DFT results

hybrid DFT (HSE06) gives CuAgSiSSe2 (P2_1) a cell parameter a of 6.883 angstrom, a b of 6.317 angstrom, a lattice constant c of 6.889 angstrom, a calculated density of 4.979 g/cm^3, a mean nearest-neighbour (NN) spacing of 2.297 angstrom and a ∠(a, c) of the conventional cell of 119.9 deg.

SevenNet-l3i5 (machine-learned potential) gives MgCdRh8Zn4Si2 (I4/mmm) a bulk modulus K of 169 GPa.